Computed values

LaLu2AlO6 (space group Pmn21) | SevenNet-0 (machine-learned potential) | lowest Γ-point phonon frequency excluding acoustic modes (imaginary reported as negative) 18.43 cm⁻¹
tetragonal Ti6MoCu (space group I4/mmm) | MACE-MPA-0 (machine-learned potential) | lowest Γ-point phonon frequency excluding acoustic modes (imaginary reported as negative) 121.4 cm⁻¹